Computed values

Within DD-r2SCAN, a nearest-neighbor B_C–P_Si pair in 4H-silicon carbide (ground-state configuration in each charge state) (remark: not checked against measurements) is found to have a relaxation volume (charge +1, Fermi level at the valence band top) of 2.3 Å³, a relaxation volume (charge +1, Fermi level at the conduction band bottom) of 2.7 Å³, a slope of the formation energy with tensile biaxial strain in the (001) plane (charge +1, Fermi level at the valence band top) of -50 meV/%, a slope of the formation energy with tensile strain under uniaxial stress along [100] (charge +1, Fermi level at the valence band top, minimum over orientations) of -48 meV/% and a slope of the formation energy with tensile strain under uniaxial stress along [100] (charge +1, Fermi level at the valence band top, maximum over orientations) of 37 meV/%. Ti_i in baddeleyite-type hafnium oxide (ground-state configuration in each charge state) was studied in HSE06 hybrid DFT (remark: not checked against measurements), where its relaxation volume (charge +3, Fermi level at the valence band top) equals 8.9 Å³ and its relaxation volume (charge +3, Fermi level at the conduction band bottom) equals 9.1 Å³. Within r2SCAN meta-GGA, a nearest-neighbor C_O–V_O pair in alpha-alumina (R-3c) (ground-state configuration in each charge state) (remark: not checked against measurements) is found to have a relaxation volume (charge +1, Fermi level at the valence band top) of 7.8 Å³ and a relaxation volume (charge +1, Fermi level at the conduction band bottom) of 15.7 Å³.